Ti<sub>4</sub>Sc<sub>2</sub>Si<sub>3</sub>N<sub>3</sub> in C2/c by r²SCAN -> ε<sub>2</sub>^inter(3 eV) 12, ε<sub>2</sub>^inter(5 eV) 10
Pt<sub>5</sub>Pd<sub>4</sub>Mg<sub>4</sub> in I4/m by r²SCAN -> ε<sub>2</sub>^inter(0.5 eV) 79, ε<sub>2</sub>^inter(0.75 eV) 61, ε<sub>2</sub>^inter(1 eV) 51, ε<sub>2</sub>^inter(1.25 eV) 41, ε<sub>2</sub>^inter(1.5 eV) 33, ε<sub>2</sub>^inter(2 eV) 22
Nb<sub>2</sub>Ta<sub>2</sub>Ti<sub>3</sub> in C2/m by r²SCAN -> ε<sub>2</sub>^inter(3 eV) 16, ε<sub>2</sub>^inter(5 eV) 14
Zn<sub>2</sub>Ir<sub>3</sub>Sr in P6/mmm by r²SCAN -> ε<sub>2</sub>^inter(3 eV) 7.3, ε<sub>2</sub>^inter(5 eV) 4.5